Crystal  Space group  Case  Functional  Result
Hf4InGa  Cmmm, orthorhombic  -  PET-MAD-S 1.6 (machine-learned potential)  shear modulus (Hill average) 40.90 GPa; Young's modulus (Hill average) 109.2 GPa; Poisson's ratio (Hill average) 0.335; longitudinal speed of sound in a polycrystal 3.713 km/s; transverse speed of sound in a polycrystal 1.848 km/s; elastic Debye temperature 224.6 K
MoPd7  I4/mmm, tetragonal  -  MEAM (force field)  shear modulus (Hill average) 55.56 GPa; Young's modulus (Hill average) 153.1 GPa; elastic constant C11 248.7 GPa; elastic constant C12 184.3 GPa; elastic constant C13 189.4 GPa; elastic constant C33 252.6 GPa
SiSe2  I-42d  -  LDA  shear modulus (Hill average) 16.03 GPa; Young's modulus (Hill average) 40.09 GPa; elastic constant C11 51.51 GPa; elastic constant C12 -0.67 GPa; elastic constant C13 28.33 GPa
KLaTi2O6  Fm-3m, cubic  -  MACE-MPA-0 (machine-learned potential)  shear modulus (Hill average) 105.6 GPa; Young's modulus (Hill average) 265.4 GPa; energy relative to the Amm2 structure 55.31 meV/atom; Poisson's ratio (Hill average) 0.257; longitudinal speed of sound in a polycrystal 7.971 km/s; transverse speed of sound in a polycrystal 4.559 km/s
Ta3Re4Si  Pmmm, orthorhombic  -  PET-OMat-S (machine-learned potential)  shear modulus (Hill average) 118.7 GPa; Young's modulus (Hill average) 310.4 GPa; Poisson's ratio (Hill average) 0.307; longitudinal speed of sound in a polycrystal 4.962 km/s; transverse speed of sound in a polycrystal 2.618 km/s; elastic Debye temperature 347.6 K
TiNi7  P-6m2  on the lattice of VNi7  PBEsol  shear modulus (Hill average) 89.85 GPa; Young's modulus (Hill average) 240.6 GPa; elastic constant C11 376.5 GPa; elastic constant C12 198.8 GPa; elastic constant C13 164.3 GPa; elastic constant C33 434.0 GPa
Hf2PtNi3Al2  P3m1, trigonal  -  MACE-MPA-0 (machine-learned potential)  shear modulus (Hill average) 71.65 GPa; Young's modulus (Hill average) 188.7 GPa; elastic constant C11 262.6 GPa; elastic constant C12 124.2 GPa; elastic constant C13 112.7 GPa; elastic constant C33 323.4 GPa
K3NbO4  I-42m, tetragonal  -  SevenNet-l3i5 (machine-learned potential)  shear modulus (Hill average) 11.39 GPa; Young's modulus (Hill average) 30.92 GPa; elastic constant C11 49.42 GPa; elastic constant C12 28.09 GPa; elastic constant C13 31.30 GPa; elastic constant C33 44.59 GPa
Ti4N2O5  I4cm, tetragonal  -  MACE-MPA-0 (machine-learned potential)  shear modulus (Hill average) 93.46 GPa; Young's modulus (Hill average) 241.8 GPa; elastic constant C11 380.2 GPa; elastic constant C12 119.7 GPa; elastic constant C13 89.12 GPa; elastic constant C33 402.5 GPa
CoTi2O4  Fd-3m, cubic  -  MACE-MPA-0 (machine-learned potential)  shear modulus (Hill average) 46.79 GPa; Young's modulus (Hill average) 128.1 GPa; elastic constant C11 224.8 GPa; elastic constant C12 131.6 GPa; elastic constant C44 46.90 GPa; Poisson's ratio (Hill average) 0.369
Pb6SSe2Te3  C2/m  -  PET-MAD-S 1.6 (machine-learned potential)  shear modulus (Hill average) 21.70 GPa; Young's modulus (Hill average) 55.92 GPa; Poisson's ratio (Hill average) 0.288; longitudinal speed of sound in a polycrystal 3.040 km/s; transverse speed of sound in a polycrystal 1.658 km/s; elastic Debye temperature 173.7 K
FePt5  C2/m  -  MEAM (force field)  shear modulus (Hill average) 70.63 GPa; Young's modulus (Hill average) 194.8 GPa; Poisson's ratio (Hill average) 0.379; longitudinal speed of sound in a polycrystal 4.301 km/s; transverse speed of sound in a polycrystal 1.896 km/s; elastic Debye temperature 261.1 K